r²SCAN+rVV10 run on NbBr2F2 in Immm finished: calculated Kane parameter E_p for the transition across the lowest direct bandgap = 0.02 eV
r2SCAN meta-GGA run on SnF3 in Fm-3m finished: calculated Kane parameter E_p for the transition across the lowest direct bandgap = 3.82 eV
r2SCAN meta-GGA run on Ga3InS2Se2 in P3m1, #156 finished: calculated Kane parameter E_p for the transition across the lowest direct bandgap = 2.74 eV, calculated energy of the absorption threshold above the fundamental gap = 0.49 eV
r2SCAN meta-GGA run on CdSiSe2S in C2221 finished: calculated Kane parameter E_p for the transition across the lowest direct bandgap = 3.24 eV
r²SCAN+D4 run on MoS2 in P-6m2, #187 finished: calculated Kane parameter E_p for the transition across the lowest direct bandgap = 2.78 eV, calculated energy of the absorption threshold above the fundamental gap = 0.45 eV